Simulation summary

* decomposition of adsorbed Ir(CO)<sub>3</sub> to adsorbed Ir(CO)<sub>2</sub> and adsorbed CO on the Ir(111) surface: rev-vdW-DF2 Ir-C bond length in the transition state (breaking bond) 2.45 angstrom, magnitude of the TS imaginary frequency with the slab atoms held fixed 138 cm⁻¹, transition-state net Bader charge of the adsorbate -0.02 e, zero-point vibrational energy correction to the forward reaction barrier -0.01 eV